Calculated properties

At the rev-vdW-DF2 level, the dissociation of adsorbed Ta(CH3O)5 into adsorbed Ta(CH3O)4 and CH3O on the Si-terminated TaSi2(10-12) surface shows a Ta-O bond length in the transition state (breaking bond) of 2.72 Å, an imaginary frequency of the transition state (magnitude, rigid slab) of 52 cm-1, a net QTAIM charge on the adsorbate in the transition state of -1.56 e and a zero-point energy contribution to the forward activation barrier of 0.00 eV.
At the rev-vdW-DF2 level, Ta(CH3O)2(NH)* → Ta(CH3O)(NH)* + CH3O* on the N-terminated ε-TaN(10-11) surface (remark: an earlier saddle may be higher) shows a Ta-O bond length in the transition state (breaking bond) of 3.12 Å, an imaginary frequency of the transition state (magnitude, rigid slab) of 153 cm-1, a net QTAIM charge on the adsorbate in the transition state of -0.26 e and a zero-point energy contribution to the forward activation barrier of -0.04 eV.